According to PBEsol, Cu2 Se2 Sr1 (P-3m1, No. 164) (remark: doubtful: the cell is unstable against strain in DFT) has a single-crystal elastic constant C11 of 117.3 GPa, a single-crystal elastic constant C12 of 46.70 GPa, a single-crystal elastic constant C13 of 41.72 GPa, a single-crystal elastic constant C33 of 122.3 GPa and a single-crystal elastic constant C44 of -32.78 GPa.

At the PBEsol level, ScWN3 (R3c) (remark: doubtful: the cell is unstable against strain in DFT) shows a single-crystal elastic constant C11 of 385.9 GPa, a single-crystal elastic constant C12 of 204.5 GPa, a single-crystal elastic constant C13 of 130.0 GPa, a single-crystal elastic constant C33 of 265.2 GPa and a single-crystal elastic constant C44 of 19.23 GPa.